Calculated properties

- La2PtZn (Amm2): r2SCAN real part of the dielectric constant at a wavelength of 633 nm -7.4, imaginary part of the dielectric constant at a wavelength of 633 nm 12